DFT (r2SCAN) gives an In atom (neighbours O at 2.03, 2.04, 2.20 and 2.22 Å; nearest metal In at 3.27 Å; 2.3 Å from the defect) at an O vacancy (charge +2; the missing O was bonded to 3 In; nearest metals In at 2.2 Å, In at 2.3 Å, In at 2.6 Å, Ga at 3.3 Å and Zn at 3.7 Å) in amorphous InGaZnO4 of low density (4.75 g/cm³) (remark: not checked against measurements; a learned potential made the glass; includes a lasting rearrangement of the glass; without the cell's charged background, about 0.2 eV higher per unit of positive charge; with the core hole its sign may differ) an initial-state indium 1s core-electron binding energy minus its mean value in the film without defects of 1.22 eV and an initial-state In 1s core-level binding energy shift relative to the same atom in the defect-free structure of 0.97 eV.